Calculated properties

Within HSE06, BaCrO3 (space group Pm-3m) (on the lattice of BaMoO3) is found to have a computed VBM–CBM gap of 0.00 eV.

Within PBEsol, CoAsO₃ (space group R3c) (+3% biaxial strain in the (0001) plane) is found to have a strain energy Es of 16.76 meV per atom, a direction-averaged in-plane stress σip (positive for tension) of 8.478 GPa and a DOS within ~0.2 eV of EF of 0.283 states/eV per atom.

Mg2CdZnO4 (space group Pm) (+1.6% biaxial strain in the (001) plane) was studied in PBEsol, where its volume equals 13.1 Å^3/atom.

In experiments on BiI3 (R-3), the band gap is 1.7 eV (direct). Within LDA, BiI₃ (space group P-31m) is found to have a computed VBM–CBM gap of 1.99 eV.

Experiment gives unstrained BaTiO3 (tetragonal perovskite) a band gap of 3.2 eV (approximate value). rhombohedral BaTiO3 (space group R3m) (+2.4% biaxial strain in the (0001) plane) was studied in GW (G0W0 from LDA), where its computed VBM–CBM gap equals 4.44 eV.

Within PBEsol, TaWCSi (space group C2/m) (+2.4% biaxial strain in the (001) plane) is found to have a DOS within ~0.2 eV of EF of 0.426 states/eV per atom, a strain energy Es of 22.31 meV per atom and a direction-averaged in-plane stress σip (positive for tension) of 11.18 GPa.

Within PBE, TiSi₃C₄ (space group P3m1) is found to have an E_form of -0.18 eV per atom.

Within PBE, Pb₂TiNbO₆ (space group P4/mmm) is found to have a DOS within ~0.2 eV of EF of 0.274 states/eV per atom.

In experiments on unstrained BiFeO3 (R3c), the ordered moment is 3.8 μB (for Fe, approximate). Within PBEsol, BiFeO₃ (space group R3c) (-1.5% biaxial strain in the (0001) plane, other dimensions held) (remark: not the ground state) is found to have a DOS within ~0.2 eV of EF of 0.598 states/eV per atom, a spin polarization ratio near the Fermi energy of -61.19 %, a largest local magnetic moment (spin contribution) of 2.450 μB, a strain energy Es of 5.628 meV per atom and a direction-averaged in-plane stress σip (positive for tension) of -5.346 GPa.

Within LDA, Hg₆PAs (space group P-6m2) (on the lattice of Hg6PSb) is found to have a DOS within ~0.2 eV of EF of 0.493 states/eV per atom.

WMo₃N₄ (space group P-3m1) was studied in LDA, where its DOS within ~0.4 eV of EF equals 0.392 states/eV per atom.

Within PBEsol, Mg₂Pb (space group Fm-3m) (+1.5% biaxial strain in the (001) plane, other dimensions held) is found to have a strain energy Es of 3.625 meV per atom and a direction-averaged in-plane stress σip (positive for tension) of 1.310 GPa.

Cu₂PbGeSe₄ (space group I-4) was studied in PBE, where its crystal density equals 5.756 g/cm3, its mean nearest-neighbor separation equals 2.518 Å, its a equals 5.887 Å, its c-axis length equals 12.03 Å and its average of the 4 shortest interatomic distances from the Cu site equals 2.472 Å.

hexagonal NiSe (space group P6₃/mmc) (+1% biaxial strain in the (0001) plane) was studied in PBEsol, where its DOS within ~0.2 eV of EF equals 0.662 states/eV per atom, its strain energy Es equals 1.934 meV per atom and its direction-averaged in-plane stress σip (positive for tension) equals 2.111 GPa.

Al₄N₃P (space group P-6m2) was studied in PBE+D3(BJ) (remark: doubtful: the gap is so narrow that the bands may be inverted), where its electron band mass equals 0.08 m₀.

Within PBEsol, TaNb2VO10 (space group Pm) (-2.25% biaxial strain in the (001) plane) is found to have a volume of 13.0 Å^3/atom.